Computed values

r²SCAN+rVV10 gives the (121) facet of CaAu₂ (Imma) a surface energy of 0.91 J/m2.
DFT (r2SCAN) gives the (101̄0) facet of BaNi₁₂Be₆ (R3̄m) (treated as non-magnetic) a surface energy of 2.04 J/m2.
r²SCAN+rVV10 gives the (311) facet of BaPd (Fm3̄m) a surface energy of 0.55 J/m2.
DFT (r2SCAN) predicts that the (010) facet of LaN (Imm2) has a surface energy of 0.67 J/m2.